DFT results

alpha-gallium nitride, In_Ga-Fᵢ pair, charge 0, spin 1/2, about C1 symmetry, nucleus: N with 4 Ga at 1.93 to 1.95 Å, 2.77 Å from the atom with the most spin; r²SCAN on HSE06 geometries (remark: this charge is never the stable one; in a test radical the isotropic part was over 25% off the all-electron value); isotropic ¹⁴N hfcc 9.95 MHz; axial part b of the ¹⁴N hyperfine interaction (A∥ = a_iso + 2b) 2.90 MHz
wurtzite aluminum nitride (P6₃mc, No. 186), Be_Al-Vac_N pair, charge +1, spin 1/2, about Cs symmetry, nucleus: N with 4 Al at 1.84 to 1.91 Å, 1.84 Å from the atom with the most spin, mean of 2 alike; PBEsol on HSE06 geometries; isotropic ¹⁴N hfcc 5.48 MHz; axial part b of the ¹⁴N hyperfine interaction (A∥ = a_iso + 2b) 1.51 MHz; C_Q(¹⁴N) 0.34 MHz; net unpaired spin inside the atomic Voronoi polyhedron 0.031 electrons
h-boron nitride, C_B-Mg_B pair, at the measured lattice, charge +1, spin 1/2, about C1 symmetry, nucleus: N with 3 B at 1.45 to 1.46 Å, 2.41 Å from the atom with the most spin; PBEsol on HSE06 geometries; isotropic ¹⁴N hfcc 5.74 MHz; axial part b of the ¹⁴N hyperfine interaction (A∥ = a_iso + 2b) 2.25 MHz; net unpaired spin inside the atomic Voronoi polyhedron 0.037 electrons